Calculated properties

## SiClCH₂CHCH₂* → CH₂CHCH₂* + SiCl* on Co/Si-terminated CoSi₂(110)
RPBE//rev-vdW-DF2 results
remark: not checked against measurements; the surface itself rearranges
ΔEr (each adsorbed species calculated separately): -0.09 eV

## H_i near the HfO₂/GaN(0001) interface, 3.9 Å into the amorphous HfO2 from interface 1, the Ga face, (0001), of GaN against HfO2, bonded to 1 O at charge +1, bonded to 3 Hf at charge -1
HSE06 results
remark: one site in one model; one charge is only metastable; the glass itself may hold the carrier; includes a wider rearrangement of the stack; its depth differs with its charge; this method missed its lab check; includes rebonding
mass-weighted structural difference between the equilibrium geometries in charge states +1 and -1: 47.6 amu^½ Å

## near-interface Ga dangling bond (three N neighbours) with an extra O, Si₃N₄ on polar-face GaN, 0.6 Å into the GaN from interface 1, the Ga face, (0001), of GaN against Si3N4
HSE06 results
remark: one site in one model; a metastable level; the glass itself may hold the carrier; a lower structure may be missing; the passivant also bonds to other atoms; the defect moves or rebonds away from this site; this method missed its lab check
Et − Ev (0/-1), GaN: 0.48 eV

## reaction Co(CH₂CHCH₂)(CO)₃* → Co(CH₂CHCH)(CO)₃* + H* on Co/Si-terminated CoSi(100) precovered with 15.4 H per nm², 1.56 nm² cell
harmonic transition-state theory on r2SCAN+rVV10//rev-vdW-DF2 results
remark: the same calculation in rev-vdW-DF2 missed its lab check on clean surfaces' barriers; the slab's lower magnetic state isn't used; may be too fast, as any rise to the separated fragments isn't counted
log10 of the reactive sticking coefficient at 300 °C, neglecting site blocking by the layer: -2.9

## amorphous In-Ga-Zn-O (In:Ga:Zn = 3:1:1), In atom (with a share of the trapped electrons; neighbours O at 2.15, 2.17, 2.20, 2.21 and 2.39 Å; nearest metal In at 2.87 Å; 6.51 Å from the defect) at interstitial H (charge -1; as a hydroxyl; nearest metals Ga at 2.4 Å, Ga at 2.4 Å, In at 3.0 Å, In at 3.0 Å and Zn at 3.3 Å)
r2SCAN results
remark: such values missed their lab check, which had only other elements; a learned potential made the glass; metals trap two of the electrons, and in HSE06 such forms are almost never as stable as charge +1; includes a lasting rearrangement of the glass
¹¹⁵In NQCC (C_Q): -108 MHz
η (EFG): 0.60

## monoclinic (P21/c) HfO2 with Sc on 6.25% of the cation sites and V on 6.25% of the cation sites, stress-free, one quasi-random Hf28Sc2V2O64 cell
r2SCAN+rVV10 results
remark: not checked against measurements
pseudocubic lattice parameter, shortest axis: 5.065 angstrom
intermediate pseudocubic lattice parameter: 5.147 angstrom
longest pseudocubic lattice constant: 5.280 angstrom

## pristine (111) facet of bixbyite-phase Y₂O₃, etch step *OH + *OH → *O + H2O(g) (H2O forming from OH and a neighbouring OH; once the site has reacted with 2 HCl), 1.94 nm² cell
r2SCAN+rVV10 results
remark: the saddle may be that of another motion; charges from the smooth valence density
atoms-in-molecules charge on the reacting hydrogen atom in the transition structure: 0.67 e

## silicon-rich a-SiN:H ([H] = 13 at.%, cell composition Si₅₂N₅₆H₁₆), reaction Si-Si + H2 → Si-H + H-Si of one molecule with one Si-Si bond, at one 2.37 Å bond picked as typical, with the attacked Si bonded to 1 H, 2 N and 1 Si, and the leaving Si to 2 N and 2 Si at angles of 105°, 115° and 124° to the bond
PBE0-D3(BJ) on r2SCAN+rVV10 geometries results
remark: barely checked against measurements; the glass is a bond-switching model; other bonds change too; probably about 0.2 eV too low, to judge by coupled cluster on molecules; the highest of 2 saddles; a higher saddle may lie on the way
transition-state energy relative to the gas-phase molecule and pristine glass: 2.28 eV
Ea (from the molecule's lowest state next to the bond): 0.79 eV

## amorphous In-Ga-Zn oxide (In:Ga:Zn = 4:1:1), O atom (bonded to 3 In and 1 Zn; 3.54 Å from the defect) at interstitial H (charge +1; as a hydroxyl; nearest metals In at 2.6 Å, In at 2.7 Å, In at 2.7 Å, In at 3.0 Å and In at 3.1 Å)
r2SCAN results
remark: such values missed their lab check; a learned potential made the glass
NQCC C_Q for ¹⁷O: 1.99 MHz
η (EFG): 0.43

## clean (110) facet of rutile-structured TiO₂, reaction Ti* + CH3SH(g) → Ti(SCH3)* + H* (on O) at a top Ti atom (originally bonded to 5 O), 1.15 nm² cell
r2SCAN+rVV10 results
remark: not checked against measurements; sensitive to the slab's thickness
reaction energy of the ligand's uptake: -1.22 eV

## amorphous InGaZnO4 of low density (5.24 g/cm³), Zn atom (neighbours O at 1.88, 1.89 and 1.93 Å; nearest metal Ga at 3.07 Å; 2.64 Å from the defect) at an O vacancy (charge +2; the missing O was bonded to 1 In, 1 Ga and 1 Zn; nearest metals Ga at 2.4 Å, In at 2.5 Å, Zn at 2.6 Å, Ga at 2.8 Å and Zn at 3.3 Å)
r2SCAN results
remark: such values missed their lab check; a learned potential made the glass
⁶⁷Zn quadrupole coupling C_Q (eQV_zz/h): 55.7 MHz
η (EFG): 0.13

## silicon-assisted abstraction RhCl₃* + Si* → RhCl₂* + SiCl* on Rh(111) precovered with 9.9 Si per nm², 1.01 nm² cell
rev-vdW-DF2 results
remark: this method missed its lab check on clean surfaces' barriers; a bond is so stretched that an adsorbate may be little more than its pieces; it may split as it lands
activation energy relative to the separately adsorbed reactants: 0.51 eV

## ethylenediamine-promoted Si–O bond hydrolysis of the SiO₂ cluster model Si(OSiH₃)₃-OH in water, 3 further explicit waters, etchant at 1 mol/L, associative path
PBE0-D3(BJ)/SMD//B3LYP-D4 results
remark: this method missed its lab check
relative Gibbs free energy of transition state 4 at 25 °C (Si–O bond cleavage and H transfer, separated reactants = 0): 50.6 kJ/mol
Gibbs energy ΔG of the post-reactive complex relative to the reactants at infinite separation (25 °C): -2.4 kJ/mol

## Ga-Zn-O in the amorphous phase (Ga:Zn at. ratio 2:1), O atom (bonded to 3 Ga; 2.78 Å from the defect) at an O vacancy with one H 2.8 Å away (charge -1; as H on metal; the missing O was bonded to 2 Ga and 1 Zn; the metals nearest to the vacant site are Ga at 1.5 Å, Ga at 1.5 Å, Zn at 2.6 Å, Ga at 3.5 Å and Zn at 3.5 Å)
HSE06 on r2SCAN geometries results
remark: such values missed their lab check; a learned potential made the glass; metals trap two of the electrons; the sign means little, as η is near 1
NQCC C_Q for ¹⁷O: 5.14 MHz

## gas-phase protolysis NbCp(CO)4 + HCOOH → Nb(HCOO)(CO)4 + CpH
r2SCAN-D4//ωB97X-D3(BJ) results
remark: the same calculation in ωB97M-V missed its lab check on transition metals' reaction enthalpies
molar reaction enthalpy ΔrH at T = 298 K: 80.3 kJ/mol

## In-Ga-O in the amorphous phase (In:Ga at. ratio 2:1), O atom (bonded to 2 In and 1 Ga; 3.16 Å from the defect) at an O vacancy holding two H (charge +2; as one H on metal and a hydroxyl; the missing O was bonded to 2 In and 2 Ga; nearest metals Ga at 1.9 Å, In at 2.2 Å, In at 2.3 Å, Ga at 3.3 Å and Ga at 3.5 Å)
r2SCAN results
remark: such values missed their lab check; a learned potential made the glass
NQCC C_Q for ¹⁷O: 3.38 MHz
η (EFG): 0.71